Simulation summary

Calculations on a substitutional hafnium impurity at the aluminum site adjacent to interstitial nitrogen (Hf_Al–N_i) in AlN (aluminum nitride) (defect charge 0, Cs point symmetry) with RPBE at r2SCAN's lattice yield a bond length r(N–N) in the defect center of 1.500 Å.
With RPBE at r2SCAN's lattice, we obtain for a substitutional nitrogen impurity at the oxygen site adjacent to a substitutional nitrogen impurity at the oxygen site (N_O–N_O) in anatase (TiO2) (charge +2, Ci but nearly C2h symmetry) a bond length r(N–N) in the defect center of 1.240 Å.